First-principles data

| crystal | case | method | remark | result |
|---|---|---|---|---|
| gaseous HfCp2(OH) | name: bis(cyclopentadienyl)(hydroxo)hafnium | ωB97M-V//ωB97X-D3(BJ) | - | Hf 5d share of the orbital emptied by vertical ionization 68 %; Hf 6s share of the orbital emptied by vertical ionization 15 %; C 2p share of the orbital emptied by vertical ionization 12 %; share of the orbital emptied by vertical ionization that lies outside the free atoms' occupied shells 4 %; root-mean-square radius of the orbital emptied by vertical ionization 1.8 Å |
| gaseous HfCpF2 | name: (cyclopentadienyl)difluorohafnium | ωB97M-V//ωB97X-D3(BJ) | - | Hf 5d share of the orbital emptied by vertical ionization 60 %; Hf 6s share of the orbital emptied by vertical ionization 30 %; C 2p share of the orbital emptied by vertical ionization 4 %; share of the orbital emptied by vertical ionization that lies outside the free atoms' occupied shells 5 %; root-mean-square radius of the orbital emptied by vertical ionization 1.7 Å |
| gaseous HfCp2Cl | name: chlorobis(cyclopentadienyl)hafnium | ωB97M-V//ωB97X-D3(BJ) | - | Hf 5d share of the orbital emptied by vertical ionization 69 %; Hf 6s share of the orbital emptied by vertical ionization 13 %; C 2p share of the orbital emptied by vertical ionization 12 %; share of the orbital emptied by vertical ionization that lies outside the free atoms' occupied shells 5 %; root-mean-square radius of the orbital emptied by vertical ionization 1.8 Å |
| gaseous HfHF2 | name: difluorohydridohafnium | ωB97M-V//ωB97X-D3(BJ) | - | Hf 5d share of the orbital emptied by vertical ionization 58 %; Hf 6s share of the orbital emptied by vertical ionization 34 %; share of the orbital emptied by vertical ionization that lies outside the free atoms' occupied shells 7 %; root-mean-square radius of the orbital emptied by vertical ionization 1.6 Å |
| gaseous HfCpCl | name: chloro(cyclopentadienyl)hafnium | ωB97M-V//ωB97X-D3(BJ) | a ground state's spin is unsure; spin-contaminated | Hf 5d share of the orbital emptied by vertical ionization 49 %; Hf 6s share of the orbital emptied by vertical ionization 45 %; share of the orbital emptied by vertical ionization that lies outside the free atoms' occupied shells 4 %; root-mean-square radius of the orbital emptied by vertical ionization 1.8 Å |
| gaseous HfCl2(NEt2) | name: dichloro(diethylamido)hafnium | ωB97M-V//ωB97X-D3(BJ) | - | Hf 5d share of the orbital emptied by vertical ionization 62 %; Hf 6s share of the orbital emptied by vertical ionization 31 %; share of the orbital emptied by vertical ionization that lies outside the free atoms' occupied shells 6 %; root-mean-square radius of the orbital emptied by vertical ionization 1.6 Å |
| gaseous HfCp2(NH2) | name: amidobis(cyclopentadienyl)hafnium | ωB97M-V//ωB97X-D3(BJ) | - | Hf 5d share of the orbital emptied by vertical ionization 68 %; Hf 6s share of the orbital emptied by vertical ionization 14 %; C 2p share of the orbital emptied by vertical ionization 13 %; root-mean-square radius of the orbital emptied by vertical ionization 1.8 Å |
| gaseous Hf(NEt2)3 | name: tris(diethylamido)hafnium | ωB97M-V//ωB97X-D3(BJ) | - | Hf 5d share of the orbital emptied by vertical ionization 51 %; Hf 6s share of the orbital emptied by vertical ionization 32 %; share of the orbital emptied by vertical ionization that lies outside the free atoms' occupied shells 8 %; root-mean-square radius of the orbital emptied by vertical ionization 1.8 Å |
| gaseous HfI3 | name: hafnium triiodide | ωB97M-V//ωB97X-D3(BJ) | - | Hf 5d share of the orbital emptied by vertical ionization 70 %; Hf 6s share of the orbital emptied by vertical ionization 22 %; share of the orbital emptied by vertical ionization that lies outside the free atoms' occupied shells 8 %; root-mean-square radius of the orbital emptied by vertical ionization 1.5 Å |